First-principles data

crystal, symmetry, functional, mean atomic volume [Å3/atom]
Sc2TaAsO8, "Cmmm, orthorhombic", r2SCAN, 11